| Crystal | Symmetry | Case | Functional | d(B–F) at the defect [Å] |
|---|---|---|---|---|
| 4H-SiC | P63mc | B on C's site next to interstitial F, 4H polytype, charge 0, Cs symmetry | RPBE at r2SCAN's lattice | 1.486 |